First-principles data

thermal-mode ALD Ir on Ir(111) (precursor: Ir(2,4-pentanedionate)(CO)$_{2}$, co-reactant: CH$_{3}$OH), doses: 10 Pa for 2 s then 100 Pa for 10 s, with 5 s purges, acac: acetylacetonate | a mean-field microkinetic model on rev-vdW-DF2 (worse than guessing on published processes) (remark: this model missed its lab check; the model has no sink for the precursor's carbon, so any that stays limits growth; no growth of Ir, with solid C favoured; that may be false, as this functional puts deposition too far uphill) | net Ir GPC at 100 °C 0.00 atoms/nm² | net Ir GPC at 200 °C 0.00 atoms/nm²